Task: estimate the r²SCAN+rVV10 with HSE06 band edges result for MgBe2N2(0001) (P-3m1) with a MgMoN2(0001) (P63/mmc) overlayer.
Answer: VBM of MgMoN2 relative to MgBe2N2 2.69 eV and CBM of MgMoN2 relative to MgBe2N2 -1.45 eV